Crystal  Symmetry  Method  Result
LuCuMg3S5  Cmcm  r2SCAN  magnetic moment 0.00 μB per atom
rhombohedral ordered Ga0.2Al0.8N  R3m  r²SCAN+rVV10  bulk modulus 210 GPa